First-principles data

[harmonic transition-state theory on optB88-vdW//rev-vdW-DF2] SiH₃N(CH₃)₂* → SiH₂N(CH₃)₂* + H* on the Ni-terminated (100) surface of δ-Ni₂Si (b < a < c setting) with 3.8 N(CH₃)₂/nm² preadsorbed, 1.05 nm² cell (remark: the same calculation in rev-vdW-DF2 missed its lab check on clean surfaces' barriers; the surface itself rearranges; the layer rearranges into a higher form than its reference, and a lower one may exist; may be too fast, as any rise to the separated fragments isn't counted): log10 of the rate constant of the forward reaction in s⁻¹ at 200 °C = 12.0, log10 of the rate constant of the forward reaction in s⁻¹ at 300 °C = 12.2, log10 of the rate constant of the forward reaction in s⁻¹ at 400 °C = 12.4, log10 of the reactive sticking coefficient at 300 °C, neglecting site blocking by the layer = 0.0
[HSE06] bixbyite In₂O₃, Cd_In, on the In site with 6 O neighbours at a mean 2.19 Å, net spin 2 μB at charge +1 and 1 μB at charge 0 (remark: the same atoms are lower as another defect; from an extrapolated curve; such barriers missed their lab check, and real ones can be far lower): classical e⁻ capture barrier (CCD curve crossing, q_initial = +1) = 0.72 eV